- Y$_6$PdBr$_{10}$ (P-1, no. 2): r2SCAN+rVV10 44 component of the elastic stiffness tensor in Voigt notation 14.0 GPa, 55 component of the elastic stiffness tensor in Voigt notation 12.8 GPa, 66 component of the elastic stiffness tensor in Voigt notation 13.5 GPa, 14 component of the elastic stiffness tensor in Voigt notation 0.7 GPa, 15 component of the elastic stiffness tensor in Voigt notation 0.5 GPa, 16 component of the elastic stiffness tensor in Voigt notation -0.6 GPa
- Ag$_2$MoO$_4$ (Fd-3m, no. 227): DFT (r2SCAN) Ag 4d orbital occupancy per atom 9.9, DOS-weighted average of E − E$_{VBM}$ over occupied Ag 4d states -1.55 eV, Mo 4d orbital occupancy per atom 3.5, DOS-weighted average of E − E$_{VBM}$ over occupied Mo 4d states -4.84 eV, O 2p orbital occupancy per atom 4.8, DOS-weighted average of E − E$_{VBM}$ over occupied O 2p states -3.43 eV
- Fr$_2$LuAgF$_6$ (Fm-3m, no. 225): DFT (r2SCAN) F 2p orbital occupancy per atom 5.7, DOS-weighted average of E − E$_{VBM}$ over occupied F 2p states -3.31 eV
- Ra(OH)Cl (Pnma, no. 62): DFT (r2SCAN) electron DOS mass m$_{de}$ 0.34 mₑ, N$_c$ at 300 K 4.9e+18 cm⁻³, splitting between the lowest and second-lowest conduction bands 0.42 eV, valence-band hole effective mass 4.0 mₑ, density of states effective mass of holes 5.7 mₑ, effective density of states at the valence band edge at 300 K 3.5e+20 cm⁻³
- HoBe$_3$As$_3$ (R-3, no. 148): hybrid DFT (HSE06) (remark: 4f levels left out) theoretical bandgap energy 0.7 eV
- ZnFe$_2$F$_6$ (P2$_1$/c, no. 14): r2SCAN+U average Zn Bader charge 1.51 e, average Fe Bader charge 1.61 e, average F Bader charge -0.79 e
- RbAsBr4 (Cmcm, no. 63): r2SCAN+rVV10 hole effective mass along the a axis 0.11 mₑ, c-axis hole mass m$_h$,c 1.1 mₑ, hole effective mass along the b axis 11 mₑ
- Ti$_4$AlGe$_7$ (I-4m2, no. 119): DFT (r2SCAN) average Ti Bader charge 1.26 e, average Al Bader charge 1.05 e, average Ge Bader charge -0.87 e
- Ta5Nb4Al (C2/m): DFT (r2SCAN) width of the hyperbolic region 0.00 eV, avg. Im ε$_{inter}$ for λ from 800 to 2500 nm 73
- Cu2FeCl6 (Ima2): r2SCAN+U+rVV10 Cu 3d orbital occupancy per atom 9.6, DOS-weighted average of E − E$_{VBM}$ over occupied Cu 3d states -2.46 eV, Fe 3d orbital occupancy per atom 5.8, DOS-weighted average of E − E$_{VBM}$ over occupied Fe 3d states -6.20 eV, Cl 3p orbital occupancy per atom 5.5, DOS-weighted average of E − E$_{VBM}$ over occupied Cl 3p states -2.60 eV
- NaCuSc$_2$Se$_4$ (Cmcm, no. 63): hybrid DFT (HSE06) theoretical minimum direct energy gap 1.60 eV, theoretical SOC-corrected band gap 1.35 eV
- Y$_2$RuPd (P4/mmm, no. 123): DFT (r2SCAN) reflectance (λ = 450 nm) 45 %, reflectance (λ = 550 nm) 52 %, reflectance (λ = 633 nm) 55 %, reflectance (λ = 650 nm) 55 %